DFT results

cubic Li3TaS4 (P-43m, #215)
functional: r2SCAN
calculated band gap: 3.55 eV

orthorhombic Nb8Tl (Fmmm, #69)
functional: SevenNet-l3i5 (machine-learned potential)
remark: without LO-TO splitting
highest zone-center phonon: 195 cm-1

Ga4Al2Sb3P3 (P3m1)
functional: r2SCAN
remark: without LO-TO splitting
highest zone-center phonon: 429 cm-1

InAl2P2N (I-4m2)
functional: r2SCAN
volume: 17.8 Å³/atom

rhombohedral ordered AlP0.6As0.4 (R3m, #160), +2.4% biaxial strain in the (0001) plane
functional: r2SCAN
strain normal to the (0001) plane: -1.133 %

monoclinic ordered CsK0.5Rb0.5AgP (Pm, #6)
functional: B1WC
calculated band gap: 1.88 eV

monoclinic GeBiTe2Se (C2, #5)
functional: LDA
volume: 30.1 Å³/atom

BeCd5Te6 (R3)
functional: MACE-MPA-0+D3(BJ) (machine-learned potential)
remark: without LO-TO splitting
highest zone-center phonon: 432 cm-1

monoclinic Nb10PbSi (C2/m, #12)
functional: HSE12s
density of states within about 0.4 eV of the Fermi level: 0.635 states/eV per atom

monoclinic Cs2BaCd2O4 (C2/m, #12)
functional: MACE-MPA-0+D3(BJ) (machine-learned potential)
lowest optical phonon at the zone centre (negative if imaginary): 44.08 cm⁻¹

monoclinic ordered KCuSe0.5S0.5 (C2/m, #12)
functional: PET-MAD-S 1.6 (machine-learned potential)
shear modulus (Hill average): 26.49 GPa
Young's modulus (Hill average): 65.16 GPa
highest zone-centre vibration of the computed cell: 297.6 cm⁻¹
energy of mixing from KCuSe and KCuS in the P63/mmc structure: 4.087 meV/atom
Poisson's ratio (Hill average): 0.230
longitudinal speed of sound in a polycrystal: 4.448 km/s

rhombohedral SrB2PtO6 (R-3, #148), +2% biaxial strain in the (11-20) plane
functional: PET-MAD-S 1.6 (machine-learned potential)
volume: 11.9 Å³/atom

orthorhombic TiTa2Sb (Ama2, #40)
functional: PBEsol
remark: doubtful
resistivity at 300 K: 105.1 μΩ cm

rhombohedral ordered In0.2Sc0.2Al0.6N (R3m, #160), -1.2% uniaxial strain along [0001]
functional: r2SCAN
energy relative to the unstrained cell: 1.870 meV/atom
uniaxial stress, positive in tension: -4.079 GPa

rhombohedral BaB2HfO6 (R-3, #148)
functional: PBEsol
calculated smallest direct gap: 4.818 eV

hexagonal Hf4AsC2S (P-6m2, #187)
functional: r2SCAN
volume: 15.3 Å³/atom

orthorhombic barium thioaluminate (BaAl2S4) (Ama2, #40)
functional: r2SCAN
remark: without LO-TO splitting
highest zone-center phonon: 488 cm-1

B2AsN (P-4m2), at 2 GPa
functional: SG4
remark: without LO-TO splitting
highest zone-center phonon: 839 cm-1

Pt8Cu2ZnHg (I4/mmm)
functional: PBEsol
remark: without LO-TO splitting
highest zone-center phonon: 235 cm-1

Cu3P2 (P-4m2)
functional: PBEsol
formation energy: 0.03 eV/atom

tetragonal Ca2MgNBi (P4/mmm, #123)
functional: r2SCAN
remark: doubtful: the cell and its end members may not have kept one structure
energy of mixing from Ca3NBi and Mg3NBi in the Pm-3m structure: 2.749 meV/atom

rhombohedral strontium plumbate (SrPbO3) (R-3, #148)
functional: PBEsol
static dielectric constant: 13.1

tetragonal CuPt4 (I4/m, #87), +1.6% biaxial strain in the (001) plane
functional: r2SCAN-L
density of states within about 0.2 eV of the Fermi level: 1.244 states/eV per atom
energy relative to the unstrained cell: 3.021 meV/atom
mean in-plane stress, positive in tension: 2.030 GPa

monoclinic Fe2Bi2O7 (C2/m, #12)
functional: r2SCAN
remark: doubtful
lowest optical phonon at the zone centre (negative if imaginary): -53.39 cm⁻¹